DFT results

At the HSE06 hybrid DFT level, the point defect Ir_Zr in monoclinic ZrO2 (space group P21/c) (charge 0, spin 1/2, about C1 symmetry, nucleus: Zr with 7 O at 2.06 to 2.32 Å, 3.36 Å from the atom with the most spin) (remark: hardly checked against measurements for such a metal; the isotropic part lacks core polarization) shows a ⁹¹Zr anisotropic hyperfine coupling constant b (A∥ = a + 2b) of -1.04 MHz.